With DFT-PBEsol, we obtain for Cl substituting for Al at the Σ3 (112)[1-10] symmetric tilt grain boundary in CsCl-type NiAl (1.24 solute atoms per nm²) (remark: not checked against measurements) a segregation energy from the same sort of site in bulk NiAl (negative if bound) (most stable site) of -0.69 eV.